DFT results

[B3LYP-D4/C-PCM with no outer waters] [WO(OH)4(H2O)]⁻ in aqueous solution, distorted octahedron, spin multiplicity 2: W–O(oxido) bond length = 1.738 Å, W–O(hydroxide) bond distance = 2.002 Å, W–OH₂ distance = 2.674 Å